Calculated properties

Cd4Zn2SSe5 (P3m1) by LDA → electron effective mass 0.05 electron masses
orthorhombic Nb1 O4 Ti1 (Pmn2₁, #31), ε_biax = +2.4% in the (100) plane by PBE → calculated band gap 0.0 eV